DFT results

Formula	Space group	System	Theory	Result
Nb4AuSiC2	P-6m2, No. 187	neutral silicon on the carbon site, cell size N_atoms = 32	DFT (PBEsol)	density of states within about 0.4 eV of the Fermi energy 0.532 states/eV per atom
Zr3Nb2Ge3	P63/mcm	Ga substituting for Ge, 1 in 12	hybrid DFT (HSE06)	density of states within about 0.4 eV of the Fermi energy 0.431 states/eV per atom
Mg2AuGa2	C2/m, No. 12	mercury substituting for gold, 1 out of 6	hybrid DFT (HSE06)	density of states within about 0.4 eV of the Fermi energy 0.262 states/eV per atom
BaIr4In6	I-42m	-	hybrid DFT (HSE06)	density of states within about 0.4 eV of the Fermi energy 0.502 states/eV per atom
La3ScSn12	P4/mmm, No. 123	neutral lanthanum vacancy defect (site 1 of 2), cell size N_atoms = 32	AM05	density of states within about 0.4 eV of the Fermi energy 0.558 states/eV per atom
VNiPtSi3	I2_12_12_1, No. 24	-	DFT (r2SCAN)	density of states within about 0.4 eV of the Fermi energy 0.469 states/eV per atom; spin polarisation near the Fermi level 56.00 %; maximum local spin moment 0.896 μ_B
Pt12Ni3Cu	P4/mmm	-	DFT-LDA	density of states within about 0.4 eV of the Fermi energy 1.398 states/eV per atom; spin polarisation near the Fermi level -15.24 %; maximum local spin moment 0.544 μ_B
Hf2Sb	I4/mmm, No. 139	silicon substituting for antimony, 1 out of 16	hybrid DFT (HSE06)	density of states within about 0.4 eV of the Fermi energy 0.546 states/eV per atom
ordered SnSi2.5Ge0.5C3	P1, No. 1	-	N12	density of states within about 0.4 eV of the Fermi energy 0.094 states/eV per atom
TiNiCu4Al2	Pmmm, No. 47	-	DFT (r2SCAN)	density of states within about 0.4 eV of the Fermi energy 0.539 states/eV per atom
ordered Ta0.5Nb0.5VO3	R3, No. 146	tungsten substituting for vanadium (site 1 of 2), 1 out of 8	DFT (PBEsol)	density of states within about 0.4 eV of the Fermi energy 0.445 states/eV per atom; spin polarisation near the Fermi level -3.50 %; net spin magnetic moment per cell 12.19 μ_B; maximum local spin moment 1.470 μ_B
SrCrNiP2	I-4m2	Ti substituting for Cr, 1 in 5	v2-sregTM	density of states within about 0.4 eV of the Fermi energy 0.411 states/eV per atom; spin polarisation near the Fermi level 26.83 %; net spin magnetic moment per cell 7.785 μ_B; maximum local spin moment 2.140 μ_B